Simulation summary

Nb5 Sn2 V1 (P-4m2)
functional: DFT-r2SCAN
orbital-resolved DOS at E_F for Nb 4d (eV⁻¹ per Nb atom): 1.11
orbital-resolved DOS at E_F for V 3d (eV⁻¹ per V atom): 1.16
orbital-resolved DOS at E_F for Sn 5s (eV⁻¹ per Sn atom): 0.022
orbital-resolved DOS at E_F for Sn 5p (eV⁻¹ per Sn atom): 0.20

NiIr2S4 (Fd-3m)
functional: DFT-r2SCAN
orbital-resolved DOS at E_F for Ni 3d (eV⁻¹ per Ni atom): 1.10
orbital-resolved DOS at E_F for Ir 5d (eV⁻¹ per Ir atom): 0.41
orbital-resolved DOS at E_F for S 3p (eV⁻¹ per S atom): 0.24

Fe3 Ni3 Pd2 (Pmmm)
functional: DFT-r2SCAN
orbital-resolved DOS at E_F for Fe 3d (eV⁻¹ per Fe atom): 0.56
orbital-resolved DOS at E_F for Ni 3d (eV⁻¹ per Ni atom): 0.46
orbital-resolved DOS at E_F for Pd 4d (eV⁻¹ per Pd atom): 0.18

Se3 Zr2 (Cc)
functional: DFT-r2SCAN
orbital-resolved DOS at E_F for Zr 4d (eV⁻¹ per Zr atom): 1.03
orbital-resolved DOS at E_F for Se 4p (eV⁻¹ per Se atom): 0.11

Al5 Ba1 Sn1 Sr4 (P-6m2)
functional: DFT-r2SCAN
orbital-resolved DOS at E_F for Ba 5d (eV⁻¹ per Ba atom): 0.25
orbital-resolved DOS at E_F for Sr 4d (eV⁻¹ per Sr atom): 0.34
orbital-resolved DOS at E_F for Al 3p (eV⁻¹ per Al atom): 0.35
orbital-resolved DOS at E_F for Sn 5s (eV⁻¹ per Sn atom): 0.008
orbital-resolved DOS at E_F for Sn 5p (eV⁻¹ per Sn atom): 0.38

Ag1 Mg2 Pd3 (P-3m1)
functional: DFT-r2SCAN
orbital-resolved DOS at E_F for Pd 4d (eV⁻¹ per Pd atom): 0.19
orbital-resolved DOS at E_F for Ag 4d (eV⁻¹ per Ag atom): 0.033

Ag7 F2 S2 Se1 (Imm2)
functional: DFT-r2SCAN
orbital-resolved DOS at E_F for Ag 4d (eV⁻¹ per Ag atom): 0.16
orbital-resolved DOS at E_F for Se 4p (eV⁻¹ per Se atom): 0.49
orbital-resolved DOS at E_F for S 3p (eV⁻¹ per S atom): 0.61
orbital-resolved DOS at E_F for F 2p (eV⁻¹ per F atom): 0.074

Co1 Mn4 Pt15 (P4/mmm)
functional: DFT-r2SCAN
orbital-resolved DOS at E_F for Mn 3d (eV⁻¹ per Mn atom): 0.20
orbital-resolved DOS at E_F for Co 3d (eV⁻¹ per Co atom): 0.62
orbital-resolved DOS at E_F for Pt 5d (eV⁻¹ per Pt atom): 0.80

Au15 In2 Y2 (R-3m)
functional: DFT-r2SCAN
orbital-resolved DOS at E_F for Y 4d (eV⁻¹ per Y atom): 0.74
orbital-resolved DOS at E_F for Au 5d (eV⁻¹ per Au atom): 0.081
orbital-resolved DOS at E_F for In 5s (eV⁻¹ per In atom): 0.078
orbital-resolved DOS at E_F for In 5p (eV⁻¹ per In atom): 0.52

Ba2 Ga1 Te1 (Cmcm)
functional: r²SCAN+rVV10
orbital-resolved DOS at E_F for Ba 5d (eV⁻¹ per Ba atom): 0.057
orbital-resolved DOS at E_F for Ga 4s (eV⁻¹ per Ga atom): 0.006
orbital-resolved DOS at E_F for Ga 4p (eV⁻¹ per Ga atom): 0.13
orbital-resolved DOS at E_F for Te 5s (eV⁻¹ per Te atom): 0.001
orbital-resolved DOS at E_F for Te 5p (eV⁻¹ per Te atom): 0.005

Co1 Pt3 (C2/m)
functional: DFT-r2SCAN
orbital-resolved DOS at E_F for Co 3d (eV⁻¹ per Co atom): 1.03
orbital-resolved DOS at E_F for Pt 5d (eV⁻¹ per Pt atom): 0.84

Al3 Ga1 La2 Pd4 (P-4m2)
functional: DFT-r2SCAN
orbital-resolved DOS at E_F for La 5d (eV⁻¹ per La atom): 1.02
orbital-resolved DOS at E_F for La 4f (eV⁻¹ per La atom): 0.090
orbital-resolved DOS at E_F for Pd 4d (eV⁻¹ per Pd atom): 0.22
orbital-resolved DOS at E_F for Ga 4s (eV⁻¹ per Ga atom): 0.032
orbital-resolved DOS at E_F for Ga 4p (eV⁻¹ per Ga atom): 0.67
orbital-resolved DOS at E_F for Al 3p (eV⁻¹ per Al atom): 0.77